DFT results

Within transition-state theory on optB88-vdW//r2SCAN+rVV10, tetrakis(dimethylamido)hafnium adsorbed on a full inhibitor layer of butanethiol (bound by BuSH → C4H9S* + ½ H2; 5.3 per nm²) on (110)-oriented W with a (2×1) superstructure of O in threefold hollows (one O per two surface W atoms) (surface cell area 1.70 nm²) (remark: not checked against measurements; with estimated vibrations) is found to have a decadic logarithm of the molecular desorption rate constant in s⁻¹ at 150 °C of 10.5 and a decadic logarithm of the molecular desorption rate constant in s⁻¹ at 250 °C of 12.2.